Task: estimate the LDA result for polar orthorhombic (Pca21) ZrO2 with N on 3.12% of the anion sites and compensating vacancies on 1.56% of the O sites ((111) film at +2% biaxial strain, Zr32O61N2 cell, uniform polarization reversal with oxygen crossing the cation planes, through Pbcm) (remark: the same calculation in r2SCAN+rVV10 missed its lab check; real films switch at far lower fields).
Answer: ideal coercive field from the steepest point of the switching energy profile, forward 16.9 MV/cm and intrinsic switching field from the maximum slope of the energy path, backward 16.6 MV/cm

Task: estimate the r²SCAN+rVV10 result for Sc-doped polar orthorhombic HfO2 (Pca2₁) with Sc on 6.25% of cation sites and charge-compensating vacancies on 1.56% of O sites ((001) film at +2% biaxial strain, one quasi-random Hf30Sc2O63 cell, uniform polarization reversal with the polar and spacer layers swapping roles) (remark: this method missed its lab check; the path passes a structure below both polar states; real films switch at far lower fields).
Answer: ideal coercive field from the steepest point of the switching energy profile, forward 38.9 MV/cm and intrinsic switching field from the maximum slope of the energy path, backward 32.7 MV/cm

Q: What does r²SCAN+rVV10 give for polar orthorhombic (Pca21) ZrO2 with Al on 6.25% of the cation sites and Ta on 6.25% of the cation sites ((001) film at 0% biaxial strain, one quasi-random Zr28Al2Ta2O64 cell, uniform polarization reversal with oxygen crossing the cation planes, through Pbcm) (remark: this method missed its lab check; real films switch at far lower fields)?
A: The ideal coercive field from the steepest point of the switching energy profile, forward is 14.7 MV/cm and the intrinsic switching field from the maximum slope of the energy path, backward is 15.6 MV/cm.

Q: What does LDA give for wurtzite AlN doped with 33.3% Y on the cation sites ((0001) film at +2% biaxial strain, one quasi-random Al32Y16N48 cell, uniform polarization reversal through the layered hexagonal structure) (remark: the same calculation in r2SCAN+rVV10 missed its lab check; real films switch at far lower fields)?
A: The ideal coercive field from the steepest point of the switching energy profile, forward is 20.5 MV/cm and the intrinsic switching field from the maximum slope of the energy path, backward is 20.6 MV/cm.